With r2SCAN meta-GGA, we obtain for La2TeSO2 in C2/m, No. 12 (4/4 superlattice) a mean distance from S to its nearest neighbour of 2.282 Å and a mean distance from Te to its nearest neighbour of 2.589 Å.